{"compound": "gas-phase reaction Mn(C5Me5)2 → Mn(C5Me5) + C5Me5", "method": "PBE0-D3(BJ)", "shortest Mn-C distance to the leaving ligand in the reactant [Å]": 2.065, "longest Mn-C distance to the leaving ligand in the reactant [Å]": 2.140, "total Wiberg-Mayer bond order to the leaving ligand": 1.37, "Bader charge on the leaving ligand in the reactant [e]": -0.46, "electronic dissociation energy to unrelaxed fragments [kJ/mol]": 374}